DFT results

* tetragonal RbNaCuBr₄ [I-4m2, #119]: DFT-r2SCAN (remark: doubtful: it includes the strain energy of another functional's geometry) ΔE_f -1.22 eV/atom
* Co2Cu [I4/mcm]: EAM (force field) (remark: without LO-TO splitting) ω_max(Γ) 392 cm-1
* monoclinic AlIn₃N₄ [Cm, #8], -2.25% biaxial strain in (010), no Poisson relaxation: DFT-r2SCAN theoretical band gap E_g 0.99 eV
* InGa3AlN5 [P1], P1 order with 80% unlike pairs: DFT (LDA) (remark: doubtful: it includes the strain energy of another functional's geometry) energy relative to the Cm ordering -2.621 meV per atom
* cubic LuAl₂ [Fd-3m, #227], keeping the YAl₂ lattice: DFT-PBE electronic DOS in a window of about ±0.2 eV centered on the Fermi energy 0.596 states/eV per atom
* orthorhombic Ba₂CdGeO₅ [Pmm2, #25], under 12 GPa: DFT-r2SCAN electronic DOS in a window of about ±0.2 eV centered on the Fermi energy 0.152 states/eV per atom
* trigonal CoPtCu [P3m1, #156], keeping the CoAgCu lattice: DFT-r2SCAN electronic DOS in a window of about ±0.4 eV centered on the Fermi energy 0.713 states/eV per atom, largest local spin magnetic moment μ_spin 2.121 μB
* monoclinic Sn₂Ge₃ [Cm, #8], +2.25% biaxial strain in (001), no Poisson relaxation: DFT-PBEsol electronic DOS in a window of about ±0.2 eV centered on the Fermi energy 0.072 states/eV per atom, strain energy E_s 10.03 meV per atom, average in-plane normal stress (+ tensile, − compressive) 2.604 GPa